1. TaMo3W4B4 (Amm2): r²SCAN+SOC (remark: doubtful: it includes the strain energy of another functional's geometry) mixing energy relative to TaWB and MoWB in the P4/mbm structure -2.272 meV atom⁻¹
2. Cu4GaTe5 (Cm), neutral Ga-on-Cu antisite (site 1 of 4), 30-atom cell: DFT-r2SCAN DOS within ~0.4 eV of EF 0.460 states/eV per atom
3. NbZr₂HfN₄ (P4/mmm, No. 123), (110) face, 9.0 Å thick layer: DFT-HSE06 (remark: doubtful: it includes the strain energy of another functional's geometry) surface energy σ 1.42 J m-2
4. MoW₃Ta₃ (R3m, No. 160): DFT-PBEsol formation energy from the elements -0.08 eV per atom
5. Ti4InN (P21/m), Pb substituting for In, 1 in 4: r²SCAN+rVV10+SOC (remark: doubtful: it includes the strain energy of another functional's geometry) energy of substitution 0.56 eV
6. LaCuS2 (P21/c), I substituting for S (3-fold site), 1 in 16: DFT (LDA) (remark: doubtful: it includes the strain energy of another functional's geometry) energy of substitution 1.61 eV
7. Al₄IrCaSi₂ (P4/mmm, No. 123), magnesium-for-calcium substitution (Mg_Ca), 1/4 substitution: DFT-r2SCAN cell parameter a 4.116 angstrom, length of lattice vector c 8.419 angstrom, ⟨dNN⟩ (dopant site, 16-fold coordination) 3.280 angstrom, ΔV_atom/V_atom -0.700 %
8. TlRbI₂ (R3m, No. 160), (112̄0) face, 9.8 Å thick layer: DFT-r2SCAN E_vac − E_VBM 5.31 eV
9. ZrMg, film, in (001) orientation,, film thickness ~10 Å, {100}-oriented with respect to the parent cubic axes, Zn in place of the outermost Mg: DFT-HSE06 calculated bandgap 0.00 eV
10. Al₄CoIr₂La (R3̄m, No. 166), iron-for-iridium substitution (Fe_Ir), 1/8 substitution: DFT-r2SCAN DOS within ~0.4 eV of EF 0.455 states/eV per atom
11. USb₂O₆ (C2/m, No. 12), atomically thin sheet, 2 ML: DFT (LDA) harmonic mean of the directional hole effective masses 1.702 m₀
12. Ru₂MnTa₃, film, in (110) orientation,, approximately 9 Å thick, with Fe on the outermost Mn sites: DFT-PBEsol calculated bandgap 0.00 eV